Simulation summary

Calculations on Mg4As2Te in R-3m with DFT-r2SCAN yield a mean atomic volume of 27.3 Å^3/atom.

Calculations on Hf23PaScSi7O64 in P1 with DFT-HSE06 yield a calculated bandgap energy of 4.85 eV.